| Compound | System | Functional | Result |
|---|---|---|---|
| second transition state in the aqueous oxidation of the Si-Si bond of SiH(OH)-Si on an edge of a ten-atom cage cut from silicon and capped with H, as on a (100) face (a cluster model of silicon) by peracetic acid with HF | 3 further explicit waters, etchant at 1 mol/L, its parts already together, multistep oxidation; at this point: Si-O forms, Si-Si breaks and O-O breaks | B3LYP-D4/C-PCM | r(Si–Si_leaving) 2.441 Å; imaginary frequency magnitude 355 cm^-1 |
| first transition state in the aqueous oxidation of the Si-Si bond of Si(OH)3-SiH2CH3 (a cluster model of carbon-doped silicon) by H2O2 | 3 further explicit waters, etchant at 1 mol/L, multistep oxidation; at this point: Si-O forms and 3 H transfers | B3LYP-D4/C-PCM | r(Si–Si_leaving) 2.365 Å; imaginary frequency magnitude 598 cm^-1; length of the forming Si–O bond 1.864 Å; ∠(forming bond, bond to LG) 84 deg |
| the fourth transition state in the aqueous cleavage of the Si-Si bond of SiF3-SiH3 (a cluster model of silicon) by F⁻ with NH4⁺ | 3 further explicit waters, etchant at 1 mol/L, its parts already together, associative path; at this point: 2 H transfers | B3LYP-D4/C-PCM | r(Si–Si_leaving) 6.005 Å; imaginary frequency magnitude 414 cm^-1 |
| first transition state in the aqueous cleavage of the Si-Si bond of Si(OH)3-SiH2PH2 (a cluster model of phosphorus-doped silicon) by F⁻ | 3 further explicit waters, etchant at 1 mol/L, associative path; at this point: Si-F forms | B3LYP-D4/C-PCM | r(Si–Si_leaving) 2.342 Å; imaginary frequency magnitude 116 cm^-1; length of the forming Si–F bond 2.196 Å; ∠(forming bond, bond to LG) 80 deg |
| first transition state in the aqueous oxidation of the Si-Si bond of SiF3-Si(GeH3)3 (a cluster model of SiGe) by H2O2 | 3 further explicit waters, etchant at 1 mol/L, multistep oxidation; at this point: Si-O forms and H transfer | B3LYP-D4/C-PCM | r(Si–Si_leaving) 2.342 Å; imaginary frequency magnitude 399 cm^-1; length of the forming Si–O bond 1.904 Å; ∠(forming bond, bond to LG) 92 deg |
| first reaction intermediate for F⁻(aq) cleaving the Si-Si bond of Si(OH)₃-Si(SiH₃)₃ (a silicon cluster model) | 3 further explicit waters, etchant at 1 mol/L, associative path; at this point: adduct | B3LYP-D4/C-PCM | r(Si–Si_leaving) 2.361 Å; Si–F bond distance (new bond) 1.781 Å; angle θ between the newly formed bond and the bond to the leaving group (LG) 87 deg |
| first intermediate in the aqueous oxidation of the Si-Si bond of Si(OH)3-SiH2BH3⁻ (a cluster model of boron-doped silicon) by peracetic acid | 3 further explicit waters, etchant at 1 mol/L, multistep oxidation; at this point: adduct | B3LYP-D4/C-PCM | r(Si–Si_leaving) 2.379 Å |
| first reaction intermediate for F⁻(aq) cleaving the Si-Si bond of Si(SiH₃)(OH)₂-SiH₃ (a silicon cluster model) | 2 further explicit waters, etchant at 1 mol/L, associative path; at this point: adduct | B3LYP-D4/C-PCM | r(Si–Si_leaving) 2.360 Å; Si–F bond distance (new bond) 1.825 Å; angle θ between the newly formed bond and the bond to the leaving group (LG) 86 deg |
| homogeneous gas-phase silylation step RhCl₃ + Si₂Cl₆ → Rh(SiCl₃)Cl₂ + SiCl₄ | - | ωB97X-D3(BJ) | reacting Si–Si bond distance in reactant 2 2.31 Å; MBO of the reacting Si–Si bond in reactant 2 0.90; Hirshfeld stockholder charge on the Si atom where the second reactant reacts 0.24 e |